Simulation summary

* AgH2SO5 (P-1), neutral vacant Ag site (site 2 of 2), 36-atom simulation cell, with respect to the elemental phases: DFT-LDA (remark: doubtful: it includes the strain energy of another functional's geometry) defect formation energy 1.88 eV
* Mg5Pt4Zn4 (P-1), neutral Pt-on-Zn antisite, 26-atom cell, from the pure elements: DFT (PBEsol) defect formation energy -0.29 eV
* Ga3AlSb4 (P-4m2), neutral Ga interstitial, 32-atom cell, from the pure elements: DFT (r2SCAN) defect formation energy 2.13 eV
* BaAlP2O8 (P-3m1), neutral H interstitial, 36-atom cell, from the pure elements: mBEEF (remark: doubtful: it includes the strain energy of another functional's geometry) defect formation energy -1.45 eV
* Mg3Y2Cu (R-3m), neutral Y vacancy, 24-atom cell, from the pure elements: DFT (r2SCAN) defect formation energy 1.88 eV
* ScPt4Al3 (R-3m), neutral Pt-on-Sc antisite defect, 32-atom simulation cell, with respect to the elemental phases: N12 (remark: doubtful: it includes the strain energy of another functional's geometry) defect formation energy 1.78 eV
* LaNi3Cu2 (P6/mmm), neutral vacant La site, 36-atom simulation cell, with respect to the elemental phases: hybrid DFT (HSE06) (remark: doubtful: it includes the strain energy of another functional's geometry) defect formation energy 3.74 eV
* Mg2AgF5 (Cmcm), neutral vacant F site (site 1 of 3), 48-atom simulation cell, with respect to the elemental phases: r2SCAN+D4 (remark: doubtful: it includes the strain energy of another functional's geometry) defect formation energy 5.78 eV
* SrPtCuAs2 (P4/nmm), neutral native Cu interstitial, 30-atom simulation cell, with respect to the elemental phases: hybrid DFT (HSE06) (remark: doubtful: it includes the strain energy of another functional's geometry) defect formation energy 1.60 eV
* In4Ga2PAs5 (C2), neutral In vacancy (next to 4 As), 36-atom cell, from the pure elements: hybrid DFT (HSE06) (remark: doubtful: it includes the strain energy of another functional's geometry) defect formation energy 4.07 eV
* YSc2Pd4In (R-3m), neutral Y-on-In antisite defect, 32-atom simulation cell, with respect to the elemental phases: rev-vdW-DF2 (remark: doubtful: it includes the strain energy of another functional's geometry) defect formation energy -0.08 eV
* YPt2Al (R-3m), neutral Al-on-Pt antisite, 32-atom cell, from the pure elements: hybrid DFT (HSE06) (remark: doubtful: it includes the strain energy of another functional's geometry) defect formation energy 1.14 eV
* WMo3 (Pm-3n), neutral Mo-on-W antisite, 32-atom cell, W-rich: DFT (PBEsol) defect formation energy -0.08 eV
* In3Al2N5 (R-3m), neutral vacant In site (site 2 of 2), 40-atom simulation cell, with respect to the elemental phases: TM (remark: doubtful: it includes the strain energy of another functional's geometry) defect formation energy 4.22 eV
* TiV2Ir (P42/mmc), neutral vanadium-on-Ir antisite defect, 32-atom simulation cell, with respect to the elemental phases: DFT (PBEsol) defect formation energy 2.35 eV
* Mg2BiO4 (I41/amd), neutral O vacancy, 28-atom cell, from the pure elements: DFT (r2SCAN) defect formation energy 1.22 eV
* Hg3Zn5SSe7 (Pm), neutral native S interstitial, 32-atom simulation cell, with respect to the elemental phases: DFT (r2SCAN) defect formation energy 1.52 eV
* FeCoPdNi (P4mm), neutral vacant Ni site, 32-atom simulation cell, with respect to the elemental phases: vdW-DF2 (remark: doubtful: it includes the strain energy of another functional's geometry) defect formation energy 0.71 eV
* titanium monosilicide (TiSi) (Cmcm), neutral vacant Si site, supercell of 24 atoms, under titanium-rich conditions: hybrid DFT (HSE06) (remark: doubtful: it includes the strain energy of another functional's geometry) defect formation energy 1.30 eV
* V3C2 (R-3c), neutral vacant C site, supercell of 40 atoms, under vanadium-rich conditions: DFT (r2SCAN) defect formation energy -0.06 eV
* ThIr2Ge2 (P4/nmm), neutral vacant Ir site (5-fold site), 40-atom simulation cell, with respect to the elemental phases: r2SCAN+SOC (remark: doubtful: it includes the strain energy of another functional's geometry) defect formation energy 1.96 eV
* Fe6CoGe (P4/mmm), neutral Fe-on-Ge antisite defect, 32-atom simulation cell, with respect to the elemental phases: DFT (PBEsol) defect formation energy 0.36 eV
* CuGa4AlTe8 (P-42m), neutral Te interstitial, 28-atom cell, from the pure elements: PET-OMAD-S+D3(BJ) (machine-learned potential) defect formation energy 2.19 eV
* Y2Ir3PtSi4 (P-4m2), neutral Ir vacancy (4-fold site), 30-atom cell, from the pure elements: DFT-LDA (remark: doubtful: it includes the strain energy of another functional's geometry) defect formation energy 2.20 eV